Computed values

Compound	Symmetry	Case	Method	Remark	Result
InPt2Hf	P4/mmm	-	r²SCAN	-	calculated energy band gap 0.00 eV
B4P2AsSb	R3m	at 3 GPa	GFN1-xTB (tight binding)	-	average volume per atom 13.1 Å^3/atom
SnYCsCl6	P312	-1.5% biaxial strain in the (0001) plane	PBEsol	-	strain energy per atom 1.384 meV per atom; half-trace of the in-plane stress tensor (compression negative) -0.397 GPa
ordered Ga0.2Al0.8N	I4/m	-	r²SCAN	-	ΔH_f -1.24 eV/atom
NaK3Cs2H4F2	C2	+1% biaxial strain in the (001) plane	PBEsol	-	strain energy per atom 0.407 meV per atom; half-trace of the in-plane stress tensor (compression negative) 0.282 GPa
Al5PAs3Sb	Imm2	-	PBEsol	-	lowest ω_opt(Γ) (< 0 if imaginary) 57.85 cm-1
Ba5SrS2Se4	C2/m	-	r²SCAN	doubtful	electron effective mass 0.43 mₑ
AlGa3In4As8	P-4m2	-	PBEsol	-	average volume per atom 25.3 Å^3/atom